Computed values

DFT-PBEsol run on Ti3Nb3C4Si2 (space group P3m1) finished: electronic DOS in a window of about ±0.4 eV centered on the Fermi energy = 0.397 states/eV per atom
DFT (r2SCAN) run on MnFe2CoB2 (space group Cmm2, #35) finished: electronic DOS in a window of about ±0.4 eV centered on the Fermi energy = 0.546 states/eV per atom, electron spin polarization in an energy window around EF = -27.13 %, largest local spin magnetic moment μ_spin = 2.838 Bohr magnetons